Computed values

Q: What does DFT-r2SCAN give for N-site As at an a-type TED in hexagonal AlN (#186) (Burgers vector 1/3⟨11-20⟩, line along [0001], glide plane (1-100), core structure: 4 ring, one defect per 10.0 Å of line)?
A: The d$_{NN}$(As) at the dislocation core, q = 0 is 2.42 angstrom, the Löwdin atomic charge of As at the dislocation core (defect charge state 0) is -0.41 e, the separation between the most favourable binding site and the centre of the dislocation core in charge state 0 is 0.5 angstrom and the excess Voronoi volume, in the undecorated dislocation core, of the lowest-energy site for defect charge 0 is 16.3 %.